Computed values

According to r2SCAN+rVV10, rock salt-structured LiCl (110) with a NiAl (110) overlayer has a spacing of 2.73 Å. At the r2SCAN+rVV10 level, an Ag (111)/Na3As (0001) stack (remark: this method failed a lab check: work of separation) shows a work of separation of 0.68 J/m². According to r2SCAN+rVV10, a FeNi3 (110)/Cu2SiS3 (010) stack has a shortest distance across of 2.15 Å and an interface dipole of -0.84 eV. At the r2SCAN+rVV10 with dielectric-dependent hybrid r2SCAN band edges level, I-42d CuAlTe2(110) on F-43m InP(110) shows a valence offset (film less substrate) of 0.49 eV.